Calculated properties

[HSE06] Al5NAs4 in Cm, neutral aluminum-site vacancy (VAl) (site 1 of 5), 30-atom cell, chemical potentials of the pure elements (remark: doubtful: it includes the strain energy of another functional's geometry): defect formation energy = 4.37 eV
[rev-vdW-DF2] Ca3Cu4 in R-3, neutral calcium self-interstitial (Ca_i), copper-rich, 28 atoms/cell (remark: doubtful: it includes the strain energy of another functional's geometry): defect formation energy = 1.80 eV
[SCAN+rVV10] Hg3Se2Te in Pmm2, neutral Se vacancy (site 2 of 3), 24-atom cell, from the pure elements (remark: doubtful: it includes the strain energy of another functional's geometry): defect formation energy = 1.20 eV
[PET-MAD-S 1.6 (machine-learned potential)] SnSi5C3Ge3 in Pmm2, neutral carbon-site vacancy (VC) (site 3 of 3), 48-atom cell, chemical potentials of the pure elements: defect formation energy = 1.16 eV
[r2SCAN+rVV10] TaAgS2 in P63/mmc, neutral tantalum-site vacancy (VTa), 32-atom cell, chemical potentials of the pure elements: defect formation energy = 4.76 eV
[HSE06] TiWRu3Co3 in P4mm, neutral antisite titanium on the cobalt sublattice (TiCo) (next to 6 Co, 2 Ru, 2 Ti and 2 W), 32-atom cell, chemical potentials of the pure elements (remark: doubtful: it includes the strain energy of another functional's geometry): defect formation energy = -0.99 eV
[PBEsol] Ba2Cd2As3 in C2/m, neutral arsenic-site vacancy (VAs) (3-fold site), 42-atom cell, chemical potentials of the pure elements (remark: doubtful): defect formation energy = 1.96 eV
[HSE06] MnIn2SnO6 in R3, neutral manganese-site vacancy (VMn), 40-atom cell, chemical potentials of the pure elements (remark: doubtful: it includes the strain energy of another functional's geometry): defect formation energy = 5.58 eV
[PET-OMat-S (machine-learned potential)] HfTiSe3Te in P21/m, neutral antisite tellurium on the hafnium sublattice (TeHf), 24-atom cell, chemical potentials of the pure elements (remark: doubtful: it includes the strain energy of another functional's geometry): defect formation energy = 4.21 eV
[MACE-MPA-0 (machine-learned potential)] RbGaHf2O6 in P4/mmm, neutral Ga-on-Hf antisite, 30-atom cell, from the pure elements: defect formation energy = 6.73 eV
[r2SCAN+SOC] Ta6W5Mo in Immm, neutral Ta vacancy (next to 2 Mo and 6 W), 24-atom cell, from the pure elements (remark: doubtful: it includes the strain energy of another functional's geometry): defect formation energy = 5.16 eV
[r2SCAN] Au5Ag3In6Sn2 in Pmm2, neutral antisite tin on the indium sublattice (SnIn) (site 1 of 4), 32-atom cell, chemical potentials of the pure elements: defect formation energy = 0.21 eV
[LDA] InGa6P7 in R3, neutral gallium-site vacancy (VGa) (site 2 of 2), 28-atom cell, chemical potentials of the pure elements (remark: doubtful: it includes the strain energy of another functional's geometry): defect formation energy = 4.64 eV
[TM] trigonal barium silicide in P-3m1, neutral interstitial carbon (C_i), silicon-rich, 27 atoms/cell (remark: doubtful: it includes the strain energy of another functional's geometry): defect formation energy = 2.00 eV
[LDA] RbCl2F in P4/mmm, neutral Cl vacancy, 32-atom cell, from the pure elements (remark: doubtful: it includes the strain energy of another functional's geometry): defect formation energy = 1.72 eV
[r2SCAN] TiCo2Al5 in I4/mmm, neutral Co-on-Al antisite (12-fold site), 32-atom cell, from the pure elements: defect formation energy = 0.83 eV